{"compound": "hexagonal LaGa2", "space_group": "#191", "system": "element: Ga", "method": "r2SCAN, harmonic", "root-mean-square displacement of Ga along one axis at 298 K by r2SCAN [Å]": 0.105}